Computed values

PW91 gives GaTi2 (space group P6_3/mmc, no. 194) (+1% uniaxial strain along [11-20]) a DOS within ~0.2 eV of EF of 1.215 states/eV per atom.